Compound  Case  Theory  Remark  Result
gaseous SeOF2⁺  doublet, cation of: difluorooxoselenium  ωB97X-D3(BJ)  -  Se Hirshfeld charge 0.97 e; O Hirshfeld charge 0.06 e; per-atom F Hirshfeld charge -0.01 e; Hirshfeld spin on Se 0.06; Hirshfeld spin on O 0.89; integrated spin density on each F atom (Hirshfeld partitioning) 0.03
gaseous SeHEt  name: ethylhydridoselenium  ωB97X-D3(BJ)  -  Se Hirshfeld charge -0.04 e; Hirshfeld charge of the monatomic H ligand on the Se center 0.04 e; total Hirshfeld charge of the C₂H₅ ligand 0.00 e
gaseous SeMe(CF3)  name: methyl(trifluoromethyl)selenium  ωB97X-D3(BJ)  -  Se Hirshfeld charge 0.04 e; q_Hirshfeld(CH₃) 0.04 e; total Hirshfeld charge of the CF₃ fragment -0.08 e
gaseous SeH(NEtMe)⁺  doublet, cation of: (ethylmethylamido)hydridoselenium  ωB97X-D3(BJ)  the ion is at best metastable  Se Hirshfeld charge 0.39 e; Hirshfeld charge of the monatomic H ligand on the Se center 0.10 e; net Hirshfeld charge on the ethylmethylamide ligand 0.51 e; Hirshfeld spin on Se 0.38; Hirshfeld atomic spin population of the lone hydrogen atom on the central selenium 0.01; Hirshfeld ρ_spin(NEtMe) 0.61
gaseous SeCl2⁺  doublet, cation of: selenium dichloride  ωB97X-D3(BJ)  -  Se Hirshfeld charge 0.63 e; per-atom Cl Hirshfeld charge 0.19 e; Hirshfeld spin on Se 0.66; integrated spin density on each Cl atom (Hirshfeld partitioning) 0.17
gaseous Se(SiH3)2  name: bis(silyl)selenium  ωB97X-D3(BJ)  -  Se Hirshfeld charge -0.15 e; Hirshfeld charge on each silyl ligand 0.07 e
gaseous SeOF2  name: difluorooxoselenium  ωB97X-D3(BJ)  -  Se Hirshfeld charge 0.65 e; O Hirshfeld charge -0.33 e; per-atom F Hirshfeld charge -0.16 e
gaseous SeCl3⁺  singlet, cation of: selenium trichloride  ωB97X-D3(BJ)  -  Se Hirshfeld charge 0.61 e; per-atom Cl Hirshfeld charge 0.13 e
gaseous SeCl(SMe)⁺  doublet, cation of: chloro(methanethiolato)selenium  ωB97X-D3(BJ)  -  Se Hirshfeld charge 0.44 e; Cl Hirshfeld charge 0.11 e; Hirshfeld charge on the methanethiolato ligand 0.45 e; Hirshfeld spin on Se 0.49; Hirshfeld spin on Cl 0.08; Hirshfeld spin population on the methanethiolato ligand 0.44
gaseous SeO2  name: selenium dioxide  ωB97X-D3(BJ)  -  Se Hirshfeld charge 0.61 e; per-atom O Hirshfeld charge -0.31 e
gaseous SeH(NHMe)  name: hydrido(methylamido)selenium  ωB97X-D3(BJ)  -  Se Hirshfeld charge 0.03 e; Hirshfeld charge of the monatomic H ligand on the Se center 0.02 e; Hirshfeld charge on the methylamido ligand -0.05 e
gaseous SeH(iPr)  name: hydrido(isopropyl)selenium  ωB97X-D3(BJ)  -  Se Hirshfeld charge -0.04 e; Hirshfeld charge of the monatomic H ligand on the Se center 0.04 e; Hirshfeld charge q(iPr) 0.00 e
gaseous SeO2Cl2  name: dichlorodioxoselenium  ωB97X-D3(BJ)  -  Se Hirshfeld charge 0.64 e; per-atom O Hirshfeld charge -0.31 e; per-atom Cl Hirshfeld charge -0.01 e
gaseous Se(CF3)2⁻  doublet, anion of: bis(trifluoromethyl)selenium  ωB97X-D3(BJ)  -  Se Hirshfeld charge -0.34 e; least positive Hirshfeld charge on one trifluoromethyl ligand -0.39 e; most positive Hirshfeld charge on one trifluoromethyl ligand -0.27 e; Hirshfeld spin on Se 0.40; lowest Hirshfeld spin population on one trifluoromethyl ligand 0.03; highest Hirshfeld spin population on one trifluoromethyl ligand 0.58
gaseous SeOCl2  name: dichlorooxoselenium  ωB97X-D3(BJ)  -  Se Hirshfeld charge 0.53 e; O Hirshfeld charge -0.33 e; per-atom Cl Hirshfeld charge -0.10 e
gaseous SeMe(SH)⁺  doublet, cation of: methyl(sulfanyl)selenium  ωB97X-D3(BJ)  -  Se Hirshfeld charge 0.44 e; q_Hirshfeld(CH₃) 0.21 e; net charge on the sulfhydryl group from Hirshfeld population analysis 0.35 e; Hirshfeld spin on Se 0.60; Hirshfeld spin population on CH₃ 0.05; Hirshfeld spin population on the sulfanyl ligand 0.35
gaseous SeF3⁺  singlet, cation of: selenium trifluoride  ωB97X-D3(BJ)  -  Se Hirshfeld charge 1.02 e; per-atom F Hirshfeld charge -0.01 e
gaseous SeMe(NHMe)  name: methyl(methylamido)selenium  ωB97X-D3(BJ)  -  Se Hirshfeld charge 0.07 e; q_Hirshfeld(CH₃) -0.02 e; Hirshfeld charge on the methylamido ligand -0.06 e
gaseous SeO2F⁻  singlet, anion of: fluorodioxoselenium  ωB97X-D3(BJ)  -  Se Hirshfeld charge 0.33 e; per-atom O Hirshfeld charge -0.50 e; F Hirshfeld charge -0.32 e
gaseous Se(NH2)(OiPr)⁺  doublet, cation of: amido(isopropoxo)selenium  ωB97X-D3(BJ)  the ion is at best metastable  Se Hirshfeld charge 0.60 e; Hirshfeld partial charge on the amido ligand 0.22 e; Hirshfeld charge on the isopropoxide ligand 0.18 e; Hirshfeld spin on Se 0.59; sum of Hirshfeld atomic spin populations over the amido ligand 0.26; Hirshfeld spin on the isopropoxo ligand 0.15
gaseous SeHCl⁺  doublet, cation of: chlorohydridoselenium  ωB97X-D3(BJ)  -  Se Hirshfeld charge 0.64 e; H Hirshfeld charge 0.14 e; Cl Hirshfeld charge 0.23 e; Hirshfeld spin on Se 0.74; Hirshfeld spin on H 0.01; Hirshfeld spin on Cl 0.24
gaseous SeO(OH)⁻  singlet, anion of: hydroxooxoselenium  ωB97X-D3(BJ)  -  Se Hirshfeld charge -0.15 e; Hirshfeld charge of the monatomic O ligand on the Se center -0.58 e; charge on the hydroxy group from Hirshfeld population analysis -0.27 e